Computed values

compound, space group, functional, result
MgPd5P2, Immm, r²SCAN, interband ε2 (3 eV) 8.3; interband ε2 (5 eV) 5.7
cubic Br6 In1 Mn1 Rb2, Fm-3m, r2SCAN+U+rVV10, quadrupole coupling size (In) 14.7 MHz; highest NQR line (In) 2.46 MHz; field gradient Vzz (Br) 28.5 ×10²¹ V/m²; field gradient's asymmetry (Br) 0.00; quadrupole coupling size (Br) 213 MHz; highest NQR line (Br) 106 MHz
orthorhombic Ga3 Ir5, Cmmm, r²SCAN, plasma frequency 4.18 eV; rms Fermi velocity 4.05 ×10⁵ m/s; resistivity times mean free path 12.6 ×10⁻¹⁶ Ω m²; lowest plasma frequency 3.39 eV; highest plasma frequency 4.68 eV; resistivity times mean free path along best axis 9.51 ×10⁻¹⁶ Ω m²
monoclinic Ag1 Cl4 K1 Mg1, P2₁/m, r2SCAN+rVV10, electron density of states mass 0.46 m_e; effective density of conduction states at 300 K 7.7e+18 per cm³; distance to the next conduction band 1.20 eV; hole mass 8.2 m_e; hole density of states mass 8.9 m_e; effective density of valence states at 300 K 6.6e+20 per cm³
rhombohedral Ca1 F6 Pu1, R-3m, r2SCAN+U, mean Bader basin volume (Ca) 12.0 Å³; mean Bader basin volume (Pu) 16.6 Å³; mean Bader basin volume (F) 18.3 Å³
monoclinic Au1 V2, C2/m, r2SCAN with spin–orbit coupling, magnetic anisotropy constant 1.13 MJ/m³; magnetic anisotropy energy 0.31 meV per magnetic atom
Cu2(PO4)F, C2/c, r²SCAN, mean Bader charge (Cu) 1.34 e; mean Bader charge (P) 3.88 e; mean Bader charge (O) -1.46 e; mean Bader charge (F) -0.74 e
C5H11CuNO7S, P21, r2SCAN+rVV10, elastic constant (C46) -2.5 GPa
cubic Bi1 Mg8 Sn4, Pm-3m, r²SCAN, colour CIELAB (L*) 78; colour CIELAB (a*) -1; colour CIELAB (b*) -11; colour CIELAB (C*) 11
tetragonal Cu1 Pd9 Sb2, P4/mmm, r²SCAN, calculated band gap 0.00 eV
orthorhombic In1 Rh1 Ru1 Sc1, Pmmm, r²SCAN, mean Bader charge (Sc) 1.57 e; mean Bader charge (Ru) -0.95 e; mean Bader charge (Rh) -1.02 e; mean Bader charge (In) 0.39 e
cubic C1 Sc3 Zn1, Pm-3m, r²SCAN, volume 18.1 Å³/atom